Simulation summary

Calculations on VNi4Ga3 [P4/mmm, no. 123] with r2SCAN meta-GGA yield a mean atomic volume of 12 Å³ per atom.
Calculations on HgZrS2 [P2/m] with HSE06 hybrid DFT yield a calculated VBM–CBM gap of 0.0 eV.
With r2SCAN meta-GGA, we obtain for ScAgGe [P-6m2, no. 187] a volume-normalised absorption cross-section of a small spherical particle in water over 400–700 nm of 11 μm²/μm³ and a volume-normalised absorption cross-section of a small spherical particle in water over 700–1350 nm of 4.0 μm²/μm³.
Calculations on TaFeRuPt [Pmmm, no. 47] with r2SCAN meta-GGA yield an ε_1 at 633 nm of 17 and an ε_2 at 633 nm of 34.
With r2SCAN meta-GGA, we obtain for LaY2Cu2 [P4/mbm, no. 127] an average Bader charge of La of 0.46 e, an average Bader charge of Y of 1.35 e and an average Bader charge of Cu of -1.58 e.
Calculations on Li4Ca5Pt4 [I4/m, no. 87] with r2SCAN meta-GGA yield a Li-site V_zz of 0.12 ×10²¹ V/m², an asymmetry parameter of the electric field gradient at Li of 0.28, a magnitude of the Li quadrupole coupling constant of 0.114 MHz and a maximum lithium nuclear quadrupole resonance (NQR) frequency of 0.058 MHz.
Calculations on Ag3MgCl8 [C2/m, no. 12] with r2SCAN+rVV10 yield a maximum spin moment within an atomic sphere of 0.36 μB.
Calculations on Sc2AgSn4 [I4/mmm, no. 139] with r2SCAN meta-GGA yield a R at λ = 450 nm of 58 %, a R at λ = 550 nm of 62 %, a R at λ = 633 nm of 61 % and a R at λ = 650 nm of 61 %.